Simulation summary

Crystal & Space group & Method & Highest polar longitudinal optical phonon frequency [1/cm] \\
\hline
tetragonal NaMgAs & P4/nmm, No. 129 & DFT-r2SCAN & 320 \\